We ran LDA on Au3AsTe4 (space group I-42m, tetragonal) (+0.75% biaxial strain in the (001) plane) and found that its density of states within about 0.2 eV of the Fermi level is 0.476 states/eV per atom. We ran r²SCAN+rVV10 on BaCuIn (space group P-6m2) and found that its density of states within about 0.2 eV of the Fermi level is 0.674 states/eV per atom and its mean Fermi velocity is 5.383 10⁵ m/s. We ran AM05 on Y4Au3Cd (space group P4/mmm, tetragonal) (on the lattice of Y4Au3Zn) and found that its density of states within about 0.2 eV of the Fermi level is 0.705 states/eV per atom. When L12 Al3Y (space group Pm-3m, cubic) is calculated with PBEsol, the density of states within about 0.2 eV of the Fermi level is 0.308 states/eV per atom, the mean Fermi velocity is 7.894 10⁵ m/s, the Drude plasma energy (mean over directions) is 5.812 eV and the resistivity times mean free path, ρλ (mean over directions) is 14.04 10⁻¹⁶ Ω m². When Ge2In2Te5 (space group P-3m1) is calculated with HSE06, the density of states within about 0.2 eV of the Fermi level is 0.194 states/eV per atom. When TiNb2MoN4 (space group P3m1, trigonal) is calculated with LDA, the density of states within about 0.2 eV of the Fermi level is 0.443 states/eV per atom. We ran rev-vdW-DF2 on SrCuGe3 (space group I4mm, tetragonal) and found that its density of states within about 0.2 eV of the Fermi level is 0.265 states/eV per atom. We ran LAK on Ru4Al3Sn (space group Pmmm, orthorhombic) (on the lattice of Ru4Al3Ge) and found that its density of states within about 0.2 eV of the Fermi level is 0.659 states/eV per atom. We ran HSE06 on WRhNi4 (space group F-43m, cubic) and found that its density of states within about 0.2 eV of the Fermi level is 0.668 states/eV per atom. We ran HSE12s+SOC on Pd2NiIn4 (space group R-3m, rhombohedral) (on the lattice of Pd2NiSn4) and found that its density of states within about 0.2 eV of the Fermi level is 0.393 states/eV per atom. When D019 WCo3 (space group P63/mmc) (-1% biaxial strain in the (0001) plane) is calculated with r²SCAN+rVV10, the density of states within about 0.2 eV of the Fermi level is 0.595 states/eV per atom, the spin polarisation near the Fermi level is 17.49 %, the largest spin moment on one atom is 0.705 μB, the energy relative to the unstrained cell is 4.697 meV/atom and the mean in-plane stress, positive in tension is -6.965 GPa. We ran LDA on Ca2ScSe3 (space group Immm, orthorhombic) and found that its density of states within about 0.2 eV of the Fermi level is 0.412 states/eV per atom. We ran TM on TaWB (space group Cmcm, orthorhombic) and found that its density of states within about 0.2 eV of the Fermi level is 0.301 states/eV per atom. When cobalt monosilicide (space group C2/m, monoclinic) is calculated with LDA (VWN), the density of states within about 0.2 eV of the Fermi level is 0.734 states/eV per atom and the mean Fermi velocity is 3.531 10⁵ m/s. When TaPt (space group Cmcm, orthorhombic) (+3% biaxial strain in the (010) plane) is calculated with HSE06, the density of states within about 0.2 eV of the Fermi level is 0.461 states/eV per atom, the mean Fermi velocity is 4.488 10⁵ m/s, the energy relative to the unstrained cell is 39.85 meV/atom and the mean in-plane stress, positive in tension is 12.43 GPa. We ran PBEsol+SOC on MnPt (space group Pmma) (remark: not the ground state) and found that its density of states within about 0.2 eV of the Fermi level is 0.570 states/eV per atom, its largest spin moment on one atom is 3.749 μB and its largest orbital moment on one atom, in size is 0.056 μB. Experiment gives MnPt (tetragonal, P4/mmm) an ordered moment of 4.3 μB (for Mn, 290 K). We ran LDA (VWN) on CaLaPt4 (space group F-43m) and found that its density of states within about 0.2 eV of the Fermi level is 0.752 states/eV per atom. When Ge2Si2C (space group R3m, rhombohedral) is calculated with TM, the density of states within about 0.2 eV of the Fermi level is 0.127 states/eV per atom. We ran r²SCAN on Sc2InC (space group R-3m, rhombohedral) and found that its density of states within about 0.2 eV of the Fermi level is 0.389 states/eV per atom, its mean Fermi velocity is 4.023 10⁵ m/s, its Drude plasma energy (mean over directions) is 3.737 eV, its Drude plasma energy (in the basal plane) is 4.515 eV, its Drude plasma energy (along c) is 1.067 eV and its resistivity times mean free path, ρλ (mean over directions) is 26.43 10⁻¹⁶ Ω m². We ran LDA on Mg2Ag6B (space group Fm-3m, cubic) (on the lattice of Mg2Pt6B) and found that its density of states within about 0.2 eV of the Fermi level is 0.235 states/eV per atom. When CsNaMoCl6 (space group P312, trigonal) (+2.4% biaxial strain in the (0001) plane, other dimensions held) is calculated with LDA, the density of states within about 0.2 eV of the Fermi level is 0.838 states/eV per atom, the spin polarisation near the Fermi level is 100 % and the largest spin moment on one atom is 1.821 μB. When MgLaZn2Ga (space group I-4m2, tetragonal) is calculated with HISS, the density of states within about 0.2 eV of the Fermi level is 0.421 states/eV per atom. When Cu3Au-type Pt3Sn (-2% biaxial strain in the (001) plane) is calculated with r²SCAN+SOC, the density of states within about 0.2 eV of the Fermi level is 0.283 states/eV per atom, the mean Fermi velocity is 2.914 10⁵ m/s, the energy relative to the unstrained cell is 10.66 meV/atom and the mean in-plane stress, positive in tension is -5.575 GPa. We ran HSE06 on Hf4Ni (space group I4/m, tetragonal) (at 6 GPa) and found that its density of states within about 0.2 eV of the Fermi level is 0.993 states/eV per atom. We ran r²SCAN on LaZnSi (space group P-6m2, hexagonal) (+3% biaxial strain in the (0001) plane) and found that its density of states within about 0.2 eV of the Fermi level is 0.632 states/eV per atom, its mean Fermi velocity is 3.595 10⁵ m/s, its energy relative to the unstrained cell is 22.92 meV/atom and its mean in-plane stress, positive in tension is 5.178 GPa. When Mg3BeAs2O (space group P4/mmm, tetragonal) is calculated with AM05, the density of states within about 0.2 eV of the Fermi level is 0.105 states/eV per atom. We ran r²SCAN on Mg2Zr2Al (space group I4/mmm, tetragonal) and found that its density of states within about 0.2 eV of the Fermi level is 0.601 states/eV per atom. We ran LAK on LaYAl2 (space group Amm2) (on the lattice of LaYGa2) and found that its density of states within about 0.2 eV of the Fermi level is 0.691 states/eV per atom and its mean Fermi velocity is 2.526 10⁵ m/s. We ran HSE06 on MoSeTe (space group P-3m1, trigonal) and found that its density of states within about 0.2 eV of the Fermi level is 0.314 states/eV per atom. We ran vdW-DF2 on Ba2InO4 (space group I4/mmm) and found that its density of states within about 0.2 eV of the Fermi level is 1.576 states/eV per atom. When ScZrGa4 (space group F-43m) is calculated with PBEsol, the density of states within about 0.2 eV of the Fermi level is 0.428 states/eV per atom, the shear modulus (Hill average) is 76.63 GPa, the Young's modulus (Hill average) is 186.2 GPa, the elastic constant C11 is 220.5 GPa, the elastic constant C12 is 53.08 GPa and the elastic constant C44 is 72.23 GPa. We ran r²SCAN on Au3Ag2 (space group C2/m, monoclinic) (at 4 GPa) and found that its density of states within about 0.2 eV of the Fermi level is 0.245 states/eV per atom.